{"formula": "orthorhombic Mn2SeTe", "sg": "Pmmn, no. 59", "xc": "r2SCAN", "remark": "not the ground state", "reflectance at 589 nm [%]": 33.27, "refractive index at 589 nm": 3.708, "extinction coefficient at 589 nm": 0.250, "refractive index at 193 nm": 1.423, "extinction coefficient at 193 nm": 1.637}